Calculated properties

Task: estimate the LDA result for a neutral missing O atom (site 2 of 6) in Sc3ZrO6 (No. 11) (40-atom cell, from the pure elements) (remark: doubtful: it includes the strain energy of another functional's geometry).
Answer: formation energy E_f 7.4 eV

Task: estimate the BLYP result for TaAu4 (No. 87).
Answer: atomic volume 19 Å³ per atom

Task: estimate the LDA result for a neutral Al-on-Mn antisite in Mn2AgAl3 (P4/mmm) (24-atom cell, from the pure elements) (remark: doubtful: it includes the strain energy of another functional's geometry).
Answer: formation energy E_f 0.4 eV

Q: What does HSE06 give for the (110) surface of CsBeCl3 (C2/m) (20.9 Å film)?
A: The calculated E_g (direct) is 6.596 eV.